Computed values

| compound | system | method | remark | dissociation energy (T = 0 K) [eV] |
|---|---|---|---|---|
| AlCl(OH)2⁺ → Cl⁺ + Al(OH)2 in the gas phase | - | ωB97M-V//ωB97X-D3(BJ) | not checked against measurements | 7.07 |
| the gas-phase dissociation LaCl2(NEtMe)⁻ → LaCl2 + NEtMe⁻ | - | ωB97M-V//ωB97X-D3(BJ) | not checked against measurements | 4.11 |
| gas-phase dissociation HfCp(NMe2)2⁺ → Hf(NMe2)2⁺ + Cp | - | ωB97M-V//ωB97X-D3(BJ) | not checked against measurements | 4.82 |
| fragmentation of gaseous ZrF4⁺ to ZrF3⁺ and a neutral F atom | - | ωB97M-V//ωB97X-D3(BJ) | not checked against measurements | 0.79 |
| the gas-phase dissociation GeHF⁺ → GeF⁺ + H | - | ωB97M-V//ωB97X-D3(BJ) | not checked against measurements | 0.49 |
| H⁻ + Co(CO)2 dissociation channel of isolated CoH(CO)2⁻ | - | ωB97M-V//ωB97X-D3(BJ) | not checked against measurements; the double hybrid and the other functionals disagree | 2.65 |
| the gas-phase dissociation TiF4(CO)⁻ → TiF4⁻ + CO | - | ωB97M-V//ωB97X-D3(BJ) | not checked against measurements | 0.06 |
| the gas-phase dissociation SeHI⁺ → SeI + H⁺ | - | ωB97M-V//ωB97X-D3(BJ) | not checked against measurements | 7.44 |
| fragmentation of gaseous AsOBr⁺ to AsBr⁺ and a neutral O atom | - | ωB97M-V//ωB97X-D3(BJ) | not checked against measurements | 3.34 |
| anion fragmentation (RuO(OH)⁻ → RuO + OH⁻, gas phase) | - | ωB97M-V//ωB97X-D3(BJ) | not checked against measurements; a ground state's spin is unsure | 3.71 |
| fragmentation of gaseous SiF2Cl⁺ to SiFCl⁺ and a neutral F atom | - | ωB97M-V//ωB97X-D3(BJ) | not checked against measurements | 6.07 |
| O⁻ + AlF dissociation channel of isolated AlOF⁻ | - | ωB97M-V//ωB97X-D3(BJ) | not checked against measurements | 4.03 |
| the gas-phase dissociation IrHF⁺ → IrF⁺ + H | - | ωB97M-V//ωB97X-D3(BJ) | not checked against measurements | 2.80 |
| VCl⁻ formation by gas-phase elimination of atomic Cl from VCl2⁻ | - | ωB97M-V//ωB97X-D3(BJ) | not checked against measurements | 5.13 |
| gas-phase dissociation InMe(NiPr2)⁻ → In(NiPr2)⁻ + CH3 | - | ωB97M-V//ωB97X-D3(BJ) | not checked against measurements | 2.32 |
| gas-phase fragmentation pathway [BeS]⁻ → [S]⁻ + Be | - | ωB97M-V//ωB97X-D3(BJ) | not checked against measurements | 3.38 |
| gas-phase cleavage of the Sc⁺–H bond in ScH⁺ to give Sc⁺ and H | - | ωB97M-V//ωB97X-D3(BJ) | not checked against measurements | 2.53 |
| gas-phase dissociation GaCl2(Me-amd)⁻ (rearranged) → GaCl(Me-amd)⁻ + Cl | Me-amd: N,N'-dimethylacetamidinato | ωB97M-V//ωB97X-D3(BJ) | not checked against measurements | 3.02 |
| the gas-phase dissociation TiCpBr2⁻ → TiBr2⁻ + Cp | - | ωB97M-V//ωB97X-D3(BJ) | not checked against measurements; a ground state's spin is unsure | 4.27 |
| the gas-phase dissociation TiCl3I⁻ → TiCl2I⁻ + Cl | - | ωB97M-V//ωB97X-D3(BJ) | not checked against measurements; unsure, as CCSD(T) disagrees | 4.42 |
| fragmentation of gaseous CFClBrI⁺ to CFClBr⁺ and a neutral I atom | - | ωB97M-V//ωB97X-D3(BJ) | not checked against measurements | 0.09 |
| SOF⁻ formation by gas-phase elimination of atomic O from SO2F⁻ | - | ωB97M-V//ωB97X-D3(BJ) | not checked against measurements | 6.14 |
| HfF3(CO)⁻ formation by gas-phase elimination of atomic F from HfF4(CO)⁻ | - | ωB97M-V//ωB97X-D3(BJ) | not checked against measurements | 6.27 |
| gas-phase dissociation Ir(C5Me5)(CO)⁺ → Ir(CO) + C5Me5⁺ | - | ωB97M-V//ωB97X-D3(BJ) | not checked against measurements | 3.99 |
| gas-phase dissociation BCl2(OEt)⁺ → BCl2⁺ + OEt | - | ωB97M-V//ωB97X-D3(BJ) | not checked against measurements; a structure keeps a stray imaginary mode | 2.44 |
| the gas-phase dissociation GaHCl2⁺ → GaCl2⁺ + H | - | ωB97M-V//ωB97X-D3(BJ) | not checked against measurements | 0.48 |
| gas-phase dissociation GeCl3(NSi2H6)⁺ → GeCl3 + NSi2H6⁺ (rearranged) | - | ωB97M-V//ωB97X-D3(BJ) | not checked against measurements | 0.08 |
| gas-phase dissociation TiF4(NMe3)⁺ (in loosely held pieces) → TiF4⁺ + NMe3 | - | ωB97M-V//ωB97X-D3(BJ) | not checked against measurements | 6.81 |
| gas-phase dissociation Ta(NtBu)H3⁺ (rearranged) → TaH3 + NtBu⁺ (rearranged) | - | ωB97M-V//ωB97X-D3(BJ) | not checked against measurements; unsure, as CCSD(T) disagrees | 4.50 |
| gas-phase dissociation SiHMe⁻ → SiMe⁻ + H | - | ωB97M-V//ωB97X-D3(BJ) | not checked against measurements | 3.16 |
| the gas-phase dissociation nPrNH2⁺ → C2H5 + CH2NH2⁺ | parent molecule: propylamine | ωB97M-V//ωB97X-D3(BJ) | not checked against measurements | 1.01 |
| gas-phase dissociation SnMe3(OiPr)⁻ → SnMe3⁻ + OiPr | - | ωB97M-V//ωB97X-D3(BJ) | not checked against measurements; the ion is at best metastable | 1.69 |